transition-state theory on rev-vdW-DF2//r2SCAN+rVV10 run on a-HfO2 with a surface OH coverage of 6.7 per nm², H2 adsorbed on a full inhibitor layer of acetic acid (bound by AcOH + OH* → C2H3O2* + H2O; 6.7 per nm²), surface cell area 1.19 nm², p = 10 Pa (remark: r2SCAN+rVV10 missed its lab check on layers' densities and losses; one patch of a glass that a learned potential made) finished: log10(equilibrium coverage) of the molecularly adsorbed species at 250 °C, as a fraction of sites and with reactions neglected = -7.2
transition-state theory on r2SCAN+rVV10 run on amorphous WO3 with an OH density of 4.1 nm⁻², as a model of native W oxide, acetylacetone (enol) adsorbed, surface cell area 1.46 nm², p = 10 Pa (remark: not checked against measurements; one patch of a glass that a learned potential made) finished: log10(equilibrium coverage) of the molecularly adsorbed species at 250 °C, as a fraction of sites and with reactions neglected = -4.9
transition-state theory on r2SCAN+rVV10 run on amorphous TiO2 substrate (OH density 4.1/nm²) after the Ru(EtCp)2 precursor chemisorbs on O-H* and loses one ligand as EtCpH to leave O-Ru(EtCp)*, H2 adsorbed, surface cell area 1.46 nm², p = 10 Pa (remark: not checked against measurements; includes a rearrangement of the surface; one patch of a glass that a learned potential made; the adsorbed molecule has a nearly broken bond) finished: log10(equilibrium coverage) of the molecularly adsorbed species at 250 °C, as a fraction of sites and with reactions neglected = -7.9
transition-state theory on r2SCAN+rVV10 run on hydroxylated monoclinic ZrO2(-111), with 4.5 bridging OH per nm², MoO2Cl2 adsorbed on a full inhibitor layer of butanethiol (bound by BuSH + OH* → C4H9S* + H2O; 3.0 per nm²), 1.33 nm² cell, gas at 10 Pa (remark: not checked against measurements; with estimated vibrations) finished: log10(equilibrium coverage) of the molecularly adsorbed species at 400 °C, as a fraction of sites and with reactions neglected = 0.0
transition-state theory on ωB97M-V//r2SCAN+rVV10 run on a-Ta2O5 with a surface OH coverage of 4.7 per nm², bis(ethylcyclopentadienyl)ruthenium adsorbed on a full inhibitor layer of ethanol (bound by EtOH + OH* → C2H5O* + H2O; 4.7 per nm²), less one molecule per cell,, surface cell area 1.27 nm², p = 10 Pa (remark: not checked against measurements; one patch of a glass that a learned potential made; the slab has a lower form; with estimated vibrations) finished: log10(equilibrium coverage) of the molecularly adsorbed species at 250 °C, as a fraction of sites and with reactions neglected = -5.7
transition-state theory on r2SCAN+rVV10 run on methylated amorphous SiO2 (a model of SiOCH), with 2.8 Si-CH3 and 1.4 OH per nm², SiH2I2 adsorbed on a full inhibitor layer of (dimethylamino)trimethylsilane (bound by SiMe3(NMe2) + H* → SiC3H9* + C2H7N; 0.7 per nm²), 1.45 nm² cell, gas at 10 Pa (remark: not checked against measurements; one patch of a glass that a learned potential made; the slab may have a lower form; with estimated vibrations) finished: log10(equilibrium coverage) of the molecularly adsorbed species at 400 °C, as a fraction of sites and with reactions neglected = -10.1
transition-state theory on r2SCAN+rVV10 run on bare W(110), MoCl5 adsorbed on a full inhibitor layer of benzenethiol (bound by PhSH → C6H5* + S* + ½ H2; 2.0 per nm²), 1.48 nm² cell, gas at 10 Pa (remark: not checked against measurements; the inhibitors move aside, over an unknown barrier; with estimated vibrations) finished: log10(equilibrium coverage) of the molecularly adsorbed species at 400 °C, as a fraction of sites and with reactions neglected = 0.0
transition-state theory on HSE06-D3(BJ)//r2SCAN+rVV10 run on a-Al2O3 with a surface OH coverage of 7.2 per nm², MoO2Cl2 adsorbed on a full inhibitor layer of 1,2-ethanedithiol (bound by ethanedithiol + OH* → C2H5S2* + H2O; 2.7 per nm²), surface cell area 1.11 nm², p = 10 Pa (remark: not checked against measurements; one patch of a glass that a learned potential made; the slab has a lower form; with estimated vibrations) finished: log10(equilibrium coverage) of the molecularly adsorbed species at 400 °C, as a fraction of sites and with reactions neglected = -5.2
transition-state theory on rev-vdW-DF2//r2SCAN+rVV10 run on bare copper(111), HfCl4 adsorbed on a full inhibitor layer of trichloro(propyl)silane (bound by Si(nPr)Cl3 → SiC3H7Cl2* + Cl*; 2.0 per nm²), surface cell area 1.48 nm², p = 10 Pa (remark: not checked against measurements; the adsorbed precursor has a lower state, perhaps behind a barrier; with estimated vibrations) finished: log10(equilibrium coverage) of the molecularly adsorbed species at 250 °C, as a fraction of sites and with reactions neglected = -9.6
transition-state theory on optB88-vdW//r2SCAN+rVV10 run on Cu2O(100) with a bridging OH density of 5.6 nm⁻², as a model of the native oxide on Cu, MoOF4 adsorbed, surface cell area 1.43 nm², p = 10 Pa (remark: not checked against measurements; an electron probably moves on adsorption) finished: log10(equilibrium coverage) of the molecularly adsorbed species at 250 °C, as a fraction of sites and with reactions neglected = -0.1
transition-state theory on r2SCAN+rVV10 run on bare ruthenium(0001), HfCl4 adsorbed on a full inhibitor layer of N,N-dimethylaniline (bound by PhNMe2 → C8H10N* + ½ H2; 1.9 per nm²), surface cell area 1.57 nm², p = 10 Pa (remark: not checked against measurements; with estimated vibrations) finished: log10(equilibrium coverage) of the molecularly adsorbed species at 250 °C, as a fraction of sites and with reactions neglected = -6.7
transition-state theory on optB88-vdW//r2SCAN+rVV10 run on bare TiN(100), tricarbonyl(cycloheptatriene)molybdenum adsorbed on a full inhibitor layer of butanethiol (bound by BuSH → C4H9S* + ½ H2; 5.6 per nm²), less one molecule per cell,, 1.78 nm² cell, gas at 10 Pa (remark: not checked against measurements; the reference layer relaxed to a lower form; with estimated vibrations) finished: log10(equilibrium coverage) of the molecularly adsorbed species at 250 °C, as a fraction of sites and with reactions neglected = -7.8
transition-state theory on HSE06-D3(BJ)//r2SCAN+rVV10 run on β-Si3N4(0001) surface with OH and NH densities of 6.0 and 6.0 nm⁻², respectively, tetrakis(ethylmethylamido)hafnium adsorbed, surface cell area 1.50 nm², p = 10 Pa (remark: not checked against measurements; the slab has a lower form) finished: log10(equilibrium coverage) of the molecularly adsorbed species at 250 °C, as a fraction of sites and with reactions neglected = -5.6
transition-state theory on r2SCAN+rVV10 run on model of the native oxide film on cobalt, wurtzite CoO(0001) with bridging OH at a surface density of 5.7 nm⁻², tricarbonyl(trimethylenemethane)ruthenium adsorbed on a full inhibitor layer of acetylacetone (enol) (bound by Hacac + OH* → C5H7O2* + H2O; 2.8 per nm²), surface cell area 1.40 nm², p = 10 Pa (remark: not checked against measurements; with estimated vibrations) finished: log10(equilibrium coverage) of the molecularly adsorbed species at 250 °C, as a fraction of sites and with reactions neglected = -8.7
transition-state theory on r2SCAN+rVV10 run on bare Co(0001), bis(cyclopentadienyl)cobalt adsorbed on a full inhibitor layer of (dimethylamino)trimethylsilane (bound by SiMe3(NMe2) → SiC5H14N* + ½ H2; 2.0 per nm²), less one molecule per cell,, 1.47 nm² cell, gas at 10 Pa (remark: not checked against measurements; with estimated vibrations) finished: log10(equilibrium coverage) of the molecularly adsorbed species at 250 °C, as a fraction of sites and with reactions neglected = -2.4
transition-state theory on r2SCAN+rVV10 run on native-oxide model for ruthenium consisting of a disordered RuO2 layer on Ru(0001) with 3.8 OH per square nanometre, HfCl4 adsorbed on a full inhibitor layer of bis(dimethylamino)dimethylsilane (bound by SiMe2(NMe2)2 + H* → SiC4H12N* + C2H7N; 1.9 per nm²), less one molecule per cell,, surface cell area 1.57 nm², p = 10 Pa (remark: not checked against measurements; one patch of a glass that a learned potential made; with estimated vibrations) finished: log10(equilibrium coverage) of the molecularly adsorbed species at 250 °C, as a fraction of sites and with reactions neglected = 0.0